DFT results

P2_1/m MoTe2(001) on top of F-43m CdTe(110)
functional: r2SCAN+rVV10
shortest interatomic distance across the interface: 3.61 angstrom
interface dipole potential step ΔV: 0.01 eV